compound, symmetry, method, remark, Ti3MoCu2–Ti3MoNi2 mixing energy (P4/mmm endmembers as reference) [meV/atom]
Ti6Mo2CuNi3, "I4mm, #107", PBEsol, doubtful: the cell and its end members may not have kept one structure, 2.603